First-principles data

Compound, Symmetry, Case, Functional, Result, measured
ordered Mg0.75Hg0.25Te, I-42m, -, HSE06 hybrid DFT, calculated Eg (direct) 2.30 eV; calculated band gap in the presence of spin-orbit coupling 2.01 eV, -
B3TaV(010), Cmcm, -, r2SCAN meta-GGA, vacuum work function 4.50 eV, -
NaRbS, P4/nmm, -, r2SCAN+rVV10, bulk modulus B 26 GPa, -
OsSn, P213, -, r2SCAN meta-GGA, theoretical density 14.72 g/cm3; decomposition energy ΔEd (compound minus competing phases) 461 meV per atom; E_coh per atom 5.17 eV/atom, -
trigonal kalsilite (AlKO4Si), -, -, HSE06 hybrid DFT, formation energy per atom -2.90 eV/atom, "AlKO4Si (kalsilite, P63): formation enthalpy = -2111.8 kJ/mol (298 K)"
Cr2CuO4, I41/amd, "gap: own, wavelength: 193, period: 100, width: 30, height: 150", "Meep, on r2SCAN+U", extinction ratio of the wire-grid polariser at a wavelength of 193 nm 37.8 dB; wire-grid transmission for the passed polarisation at 193 nm 25 %, -
monoclinic Ga2Se3, -, temperature: 300, "Boltzmann equation in PET-MAD, on a structure that the potential relaxed and DFT didn't", "MLIP-BTE ⟨κ_lat⟩ at 300 K 5.36 W/(m·K); lattice thermal conductivity along the most conductive direction at 300 K from the Boltzmann transport equation with a machine-learned potential 6.40 W/(m·K); phonon thermal conductivity κph in the direction where it is lowest, from the Boltzmann equation with an ML potential at 300 K 4.48 W/(m·K); max/min LTC anisotropy at 300 K (MLIP-BTE) 1.43; MLIP-BTE average κ_lat at 300 K with no isotope scattering 5.49 W/(m·K); average phonon broadening relative to mode frequency at 300 K from the BTE with a machine-learning force field 0.95 %", Ga2Se3 (phase not stated): thermal conductivity = 0.5 W/(m K) (298 K)
ZnPtF6, R-3, -, r2SCAN meta-GGA, net magnetic moment μ 0.00 μB/atom, -
Al2N4Sr3, Pnna, -, "a photodiode's simulation (drift-diffusion, with HSE06's gap and AMSET on r2SCAN's bands)", PD bandwidth 0.16 GHz; bandwidth-efficiency product (BEP) 0.11 GHz; J_sat 76.0 A/cm²; QE (λ = 355 nm) 67 %, -
OsRu2V5(100), I4/mmm, -, r2SCAN+rVV10, surface energy σ 3.37 J/m^2, -
Nb5O15Sr4, C2/m, -, r2SCAN meta-GGA, theoretical density 5.45 g/cm3; decomposition energy ΔEd (compound minus competing phases) 1 meV per atom; E_coh per atom 6.54 eV/atom; N(EF) 0.21 per eV per atom, -
GaLa3O6, Cmc21, -, Boltzmann equation in r2SCAN, "proportion of κL due to wave-like phonon tunnelling at 300 K (Boltzmann equation, r2SCAN) 11.73 %; highest-to-lowest directional ratio of lattice thermal conductivity κl at 300 K obtained by solving the BTE with r2SCAN force constants 1.57; minimum over directions of the r2SCAN lattice thermal conductivity (LTC) at 300 K 2.51 W/(m·K); average phonon broadening relative to mode frequency at 300 K from the BTE with the r2SCAN functional 2.53 %; orientation-averaged phonon thermal conductivity at 300 K from r²SCAN Boltzmann transport calculations 3.17 W/(m·K)", -
Cu2CdGeTeSe3, Cm, -, HSE06 hybrid DFT, calculated band gap 0.79 eV, -
MgN3Ti2, P-3m1, -, r2SCAN with the coupling to phonons, r2SCAN Sommerfeld coefficient 6.29 mJ/(mol K²), -
Cd6Mg5(111), Cmmm, -, r2SCAN meta-GGA, surface energy σ 0.60 J/m^2, -
CaSc2Te4, P2/m, -, Boltzmann equation in r2SCAN+rVV10, "proportion of κL due to wave-like phonon tunnelling at 300 K (Boltzmann equation, r2SCAN) 3.06 %; highest-to-lowest directional ratio of lattice thermal conductivity κl at 300 K obtained by solving the BTE with r2SCAN force constants 2.09; 300 K lattice thermal conductivity (LTC) in the lowest-κ direction from r2SCAN Boltzmann transport calculations 2.77 W/(m·K); average phonon broadening relative to mode frequency at 300 K from the BTE with the r2SCAN functional 1.61 %; direction-averaged lattice thermal conductivity κL at 300 K from dispersion-corrected r2SCAN 4.46 W/(m·K)", -